Computed values

| formula | space group | system | functional | remark | result |
|---|---|---|---|---|---|
| Cu in place of one Si atom 4.4 Å below the Co/Si-terminated CoSi(100) surface | - | - | r2SCAN+rVV10 on rescaled rev-vdW-DF2 geometries | the same calculation in rev-vdW-DF2 missed its lab check on pure metals; the slab may have a lower magnetic state; the clean slab may be magnetic | E$_{f}$(Cu_Si) with respect to solid Cu and Si 1.77 eV |
| methylated amorphous SiO$_{2}$ with 2.8 Si-CH$_{3}$/nm² and 1.4 OH/nm² (model of SiOCH) | - | reaction C2H3O2* + NH3 → AcOH + NH2* at a full inhibitor layer of acetic acid (bound by AcOH + OH* → C2H3O2* + H2O; 0.7 per nm²), surface cell area 1.45 nm², p = 10 Pa | transition-state theory on r2SCAN+rVV10 | this method missed its lab check on layers' densities and losses; one patch of a glass that a learned potential made; the slab may have a lower form | log10(net TOF / s⁻¹) at 150 °C, without competing reactions -3.3; log10(net TOF / s⁻¹) at 250 °C, without competing reactions -2.7; log10(net TOF / s⁻¹) at 350 °C, without competing reactions -2.2; log10(net TOF / s⁻¹) at 450 °C, without competing reactions -1.8 |
| monoclinic HfO2 | P21/c | Al on Hf's site, charge -1, no free-carrier scattering, 1e20 defects/cm³ | HSE06 (partly with r2SCAN force constants) + T-matrix and Boltzmann transport | the same calculation in r2SCAN missed its lab check on dopants that give free carriers; the host's anharmonic force constants fit less well than usual | ⟨τ$_{ph}$-def⁻¹⟩ at 1.5 THz (mass difference only) 0.71 ns⁻¹; ⟨τ$_{ph}$-def⁻¹⟩ at 2 THz (mass difference only) 2.2 ns⁻¹; ⟨τ$_{ph}$-def⁻¹⟩ at 3 THz (mass difference only) 13 ns⁻¹; ⟨τ$_{ph}$-def⁻¹⟩ at 4 THz (mass difference only) 37 ns⁻¹; ⟨τ$_{ph}$-def⁻¹⟩ at 6 THz (mass difference only) 51 ns⁻¹; ⟨τ$_{ph}$-def⁻¹⟩ at 8 THz (mass difference only) 20 ns⁻¹ |
| clean (111) surface of platinum | - | HfCl4 adsorbed on a full inhibitor layer of acetylacetone (enol) (bound by Hacac → C5H7O2* + ½ H2; 2.4 per nm²), slab cell with a surface area of 1.67 nm² | optB88-vdW//r2SCAN+rVV10 | not checked against measurements | adsorption energy for molecular (undissociated) adsorption, negative if favorable -1.00 eV |
| O adlayer on the Si-terminated TaSi$_{2}$(10$\bar{1}$2) surface | - | lateral cell area: 1.53 nm² | rev-vdW-DF2 | not checked against measurements; the surface itself rearranges; may be far too high, as forms that rebuild the surface were set aside | average formation energy per adsorbate with respect to O$_{2}$ gas, 19.6 adsorbates/nm² -3.68 eV |
| melt-quenched amorphous InGaZnO$_{4}$ (quench rate 270 K/ps) | - | Ga atom (bonded to 4 O; 3.48 Å from the defect) at interstitial H (charge -1; as a hydroxyl; nearest metals Ga at 2.2 Å, In at 2.6 Å, In at 2.6 Å, Zn at 2.9 Å and In at 3.4 Å) | r2SCAN | such values missed their lab check; a learned potential made the glass; it may ionize in a larger cell; metals trap two of the electrons, and in HSE06 such forms are almost never as stable as charge +1 | ⁷¹Ga quadrupolar coupling constant C_Q -9.2 MHz; EFG tensor asymmetry 0.83 |
| the gas-phase dissociative electron attachment e⁻ + AlH2(NMe2) → AlH2⁻ + NMe2 | - | - | PBE0-D3(BJ)//ωB97X-D3(BJ) | not checked against measurements | thermochemical reaction threshold ΔE(0 K) 2.85 eV |
| clean Si(100)-p(2×2) with buckled dimers | - | methylsilane adsorbed, slab cell with a surface area of 1.18 nm² | r2SCAN+rVV10 | - | adsorption energy for molecular (undissociated) adsorption, negative if favorable -0.61 eV |
| tetragonal GeSi$_{3}$ | P$\bar{4}$m2 | point defect $\mathrm{Au_{Ge}}$, chemically ordered alloy | DD-RSH-CAM | this method missed its lab check on levels | emission FWHM at 300 K for hole capture in charge state -1 0.20 eV |
| superlattice of alternating (111) layers of perovskite SrTiO$_{3}$ and LaScO$_{3}$ | - | 1 and 1 cation planes in turn, stress-free, space group Pc, pseudocubic axes a ≤ b ≤ c, single domain at 0 K and fixed strain | LDA | the same calculation in r2SCAN+rVV10 missed its lab check; the cell is polar, so this may be a frozen ferroelectric's response; omits the quantum motion that keeps real SrTiO3 non-polar | smallest principal value of the zero-frequency dielectric tensor 37.3; median eigenvalue of the static permittivity tensor ε$_{s}$ 40.8; static relative permittivity ε$_{r}$ (maximum principal value) 41.5 |
| C$_{2}$H$_{6}$/GaN(10$\bar{1}$0), clean surface | - | molecularly adsorbed at 1.01 per nm² | rev-vdW-DF2//r2SCAN+rVV10 | not checked against measurements | adsorption energy, defined as E(adsorbate/surface) − E(surface) − E(free adsorbate) -0.31 eV |
| zinc-blende aluminum monophosphide | - | point defect $\mathrm{H_{i}}$, [defect] = 1×10²⁰ cm⁻³, q = +1, ignoring scattering from mobile carriers | HSE06 (partly with r2SCAN force constants) + T-matrix and Boltzmann transport | the same calculation in r2SCAN missed its lab check on dopants that give free carriers; the defect's scattering is probably a little low; rough, as an atom is too loosely held to be harmonic | average defect scattering rate of 1 THz phonons from the force-constant difference alone 1.1 ns⁻¹; average defect scattering rate of 1.5 THz phonons from the force-constant difference alone 12 ns⁻¹; average defect scattering rate of 2 THz phonons from the force-constant difference alone 140 ns⁻¹; average defect scattering rate of 3 THz phonons from the force-constant difference alone 96 ns⁻¹; average defect scattering rate of 4 THz phonons from the force-constant difference alone 73 ns⁻¹; average defect scattering rate of 6 THz phonons from the force-constant difference alone 49 ns⁻¹ |